compound & symmetry & case & method & remark & result \\
\hline
amorphous Si3N4 & - & reaction Si-N + H2 → Si-H + H-N of one molecule with one Si-N bond, at one 1.79 Å bond picked for a low transition state, with the attacked Si bonded to 4 N, and the leaving N to 3 Si at angles of 108° and 123° to the bond, in the product & r2SCAN+rVV10 & a learned potential made the glass & Si(attacked)–N(leaving) distance 2.59 Å; Si(attacked)–H(attacking, from the molecule) distance 1.46 Å; distance between the attacking H of the molecule and the transferred H 2.04 Å; separation between the departing nitrogen and the hydrogen being transferred 1.03 Å \\
AlCl3 adsorbed on H-terminated Si(110), with one H on each top Si atom & - & molecular adsorption, coverage 0.80 nm⁻² & r2SCAN+rVV10 & - & deformation energy of the surface 0.07 eV; adsorbate distortion energy 0.22 eV; interaction energy between the deformed adsorbate and the deformed surface -0.95 eV; nonlocal correlation contribution to the adsorption energy (dispersion) -0.27 eV; adsorption-induced change in zero-point energy 0.02 eV; largest harmonic wavenumber of the adsorbed species 579 cm^-1 \\
single aluminum atom on the (111) face of palladium & - & - & RPBE & the same calculation in r2SCAN+rVV10 missed its lab check on metal adatoms; the slab's magnetism may be an artefact & ΔE$_{ads}$ from the free atom (negative = exothermic) -4.233 eV \\
HfO2 & - & recoiling O atom, monoclinic baddeleyite structure, axes a < b < c, β = 99°, bonded to 4 Hf, 192-atom cell at 0 K, kicked along [0.99 -1 -0.94], 71° from pointing at a bonded neighbour, on a line that passes 0.1 Å from the O atom 3.6 Å ahead, one trajectory after a recoil of 14.3 eV & RPBE on r2SCAN geometries & not checked against measurements & stored defect energy after relaxation 4.90 eV \\
amorphous InGaZnO_x (In/Ga/Zn molar ratio 5/1/3) & - & O atom (bonded to 3 In at 2.06 to 2.13 Å), quenched, defect-free, sample ID 2 & LAK on r2SCAN geometries & such values missed their lab check; a learned potential made the glass & ¹⁷O quadrupolar coupling constant C_Q 5.87 MHz \\
gas-phase dissociation GeCl3(OiPr)⁺ → GeCl3 + OiPr⁺ (rearranged) & - & - & ωB97M-V//ωB97X-D3(BJ) & not checked against measurements; the ion is at best metastable & ΔE$_{diss}$(0 K) -0.60 eV \\
α-Al2O3 & R-3c & Au on Al's site, in its lowest form at each charge & HSE06 & not checked against measurements & (-/2-) defect level above the top of the valence band 4.13 eV; pressure dependence of the (-1/-2) level above E$_{V}$, d(E$_{T}$ − E$_{V}$)/dP 19 meV/GPa; pressure coefficient of the (-1/-2) transition level relative to the conduction band, as depth below the CBM 32 meV/GPa \\
zinc-blende GaAs & F-43m & Al on Ga's site, neutral, 1e20 defects/cm³ & PBEsol (partly with r2SCAN force constants) + T-matrix and Boltzmann transport & the same calculation in r2SCAN missed its lab check & lattice contribution to thermal conductivity at 300 K including boundary scattering with L$_{b}$ = 20 nm 5.74 W/m-K; lattice contribution to thermal conductivity at 300 K including boundary scattering with L$_{b}$ = 100 nm 12.2 W/m-K; lattice contribution to thermal conductivity at 300 K including boundary scattering with L$_{b}$ = 1000 nm 22.8 W/m-K \\
reaction of H$_{3}$PO$_{4}$ with SiH$_{2}$(OH)(SiH$_{3}$) in water to give H$_{2}$O and P(O)(OH)$_{2}$(OSiH$_{2}$SiH$_{3}$) & - & 1 mol dm⁻³ in pure water, undissociated forms, no explicit solvent & r2SCAN-D4/SMD//B3LYP-D4 & checked against only a few measurements & Δ$_{r}$G(25 °C) 4.5 kJ/mol \\
gas-phase reaction POCl3 → PCl3 + O & - & - & ωB97M(2)//PBE0-D3(BJ) & not checked against measurements & BDE at 298 K 511.8 kJ/mol \\
Ru & P6$_{3}$/mmc, No. 194 & sheared along [11-2-3] on (11-22), cell otherwise free to relax & RPBE & - & true (Cauchy) shear stress when sheared by 1.4% 2.74 GPa; true (Cauchy) shear stress when sheared by 3.5% 6.77 GPa; true (Cauchy) shear stress when sheared by 7% 12.9 GPa; true (Cauchy) shear stress when sheared by 10.5% 17.7 GPa; true (Cauchy) shear stress when sheared by 14% 20.7 GPa; true (Cauchy) shear stress when sheared by 17.5% 21.3 GPa \\
a-InGaZnO$_{4}$ at a low density of 5.53 g/cm³ & - & Zn atom (bonded to 4 O at 1.96 to 2.04 Å), quenched, defect-free, sample ID 4 & r2SCAN & such values missed their lab check; a learned potential made the glass & C_Q(⁶⁷Zn) -11.0 MHz; asymmetry parameter η of the electric field gradient tensor 0.70 \\
W_Ti at the (113) twin boundary in C54 TiSi$_{2}$ & - & A = 0.72 nm² per solute, unit cell set with c > b > a & PBEsol & not checked against measurements; the fracture surfaces are metastable & free-surface minus interface segregation energy per solute atom (Rice-Wang, negative = embrittling), with the most stable site on either fracture surface -0.17 eV \\
gas-phase dissociative electron attachment e⁻ + SiH3(Me-amd) → SiH3⁻ + Me-amd & - & Me-amd: N,N'-dimethylacetamidinato & ωB97M-V//ωB97X-D3(BJ) & not checked against measurements & thermochemical threshold E$_{th}$(0 K) 2.50 eV \\
bare AlN(10-10) surface & - & Al atom (in AlCl2; bonded to 2 Cl, and to 2 N and Al of the surface) of reacted AlCl3 (split into AlCl2 (on Al and N) and Cl (on Al)), coverage 1.08 × 10¹⁴ cm⁻² & r2SCAN+rVV10 & other products may be lower & d$_{min}$(Al–Cl) 2.15 Å; maximum bond distance r$_{max}$(Al–Cl) 2.24 Å; shortest adsorbate–surface Al–N distance 1.89 Å; d$_{max}$(Al–N_surf) 1.91 Å; bond distance r(Al–Al) to the surface 2.44 Å; z coordinate relative to the highest non-hydrogen atom of the slab without adsorbate 1.3 Å \\
isolated neutral Be–Kr atom pair & - & energies in the center-of-mass system, classical scattering by the repulsive branch of the lowest state identified & scalar-relativistic MP2 & not checked against measurements & momentum-transfer cross section at 100 eV 2.37 Å²; momentum-transfer cross section at 300 eV 1.17 Å²; momentum-transfer cross section at 1000 eV 0.494 Å²; momentum-transfer cross section at 3000 eV 0.187 Å² \\